## Sc2HfIr3 (P4/mmm)
DFT (PBEsol) results
enthalpy of formation: -0.98 eV/atom